{"formula": "alpha-Al2O3", "sg": "R-3c", "case": "H in an interstitial position next to a N dopant on an O site, charge +1, C1 symmetry, local vibrational mode: the highest of 2, mainly a stretch of N-H", "xc": "r2SCAN meta-GGA", "harmonic wavenumber [cm-1]": 3301, "harmonic wavenumber (D in place of the defect's H) [cm-1]": 2404, "harmonic wavenumber (¹⁵N in place of ¹⁴N at the defect's N) [cm-1]": 3294}